First-principles data

| crystal | symmetry | case | method | remark | surface formation energy [J/m²] |
|---|---|---|---|---|---|
| BaGa₂O₄ (barium gallate) | No. 4 | (011) facet | r²SCAN | - | 1.06 |
| AlTiHf | No. 194 | (0001) facet | r²SCAN | - | 2.15 |
| Mo₃TlTe₃ | No. 176 | (123̄0) facet | r2SCAN+rVV10 | - | 0.32 |
| GaNi₂Mg₃ | No. 227 | (110) facet, spin-restricted | r²SCAN | - | 1.38 |
| La3MgBi5 | P63/mcm | (10-10) surface | GGA-PBEsol | - | 0.55 |
| ZnAgTb₂ | No. 123 | (102) facet | r2SCAN+rVV10 | - | 1.30 |
| Ca7Ge3N2 | Cmmm | (100) surface | r²SCAN | - | 0.64 |
| anti-rutile dititanium nitride | - | (211) facet | r²SCAN | - | 2.66 |
| PbSn2Ge | I-42d | (112) surface | r2SCAN+rVV10 | - | 0.71 |
| InLaSrO₄ | No. 29 | (110) facet | r²SCAN | - | 1.14 |
| GaCd₂CuS₄ | No. 8 | (111̄) facet | r²SCAN | - | 0.37 |
| Y4TiN5 | I4/mmm | (001) surface | r²SCAN | - | 0.99 |
| Hf3SnC | Cmcm | (130) surface | r²SCAN | - | 1.70 |
| paraelectric SbSI | Pnma | (100) surface | r2SCAN+rVV10 | - | 0.21 |
| Ga₄Rh₅Fe | No. 123 | (103) facet | r²SCAN | - | 1.80 |
| Ce2SbTe | P4/mmm | (210) surface | r2SCAN+rVV10 | - | 0.88 |
| Ca2TaMoO6 | P21/m | (10-1) surface | r2SCAN+U+rVV10 | - | 1.59 |
| Ge2Te3 | C2/m | (001) surface | r2SCAN+D4 | - | 0.10 |
| Zn₅PtZr | No. 123 | (112) facet | r²SCAN | - | 1.42 |
| Mg2ZrSn | P4/nmm | (103) surface | r²SCAN | - | 0.81 |
| Sn₁₆Cd₈Be₇MgP₃₂ | No. 81 | (101) facet | r²SCAN | - | 0.82 |
| ordered Ge₀.₁₂₅Si₀.₈₇₅ | No. 215 | (211) facet | r²SCAN | - | 1.54 |
| Pd₁₃B₂ | No. 2 | (101̄) facet | r²SCAN | - | 1.75 |
| Zn₁₅CdBa₈O₂₄ | No. 42 | (100) facet | r²SCAN | - | 0.81 |
| NbSnO₄ | No. 8 | (010) facet | r²SCAN | - | 0.64 |
| In₁₅LaSb₁₆ | No. 8 | (021) facet | r2SCAN+rVV10 | - | 0.50 |
| InMgPSe | No. 160 | (011̄5) facet | r2SCAN+rVV10 | may be polar | 0.97 |
| IrCo | No. 187 | (101̄0) facet | r²SCAN | - | 2.37 |
| Cu2InBS4 | I-42m | (111) surface | r²SCAN | may be polar | 0.55 |
| Sn₃Pd₇Mn₂ | No. 139 | (100) facet | r²SCAN | - | 1.16 |
| ordered AlSb₀.₅P₀.₅ | No. 115 | (113) facet | r2SCAN+rVV10 | - | 0.90 |
| GaNiY | No. 62 | (100) facet, spin-restricted | r²SCAN | - | 1.52 |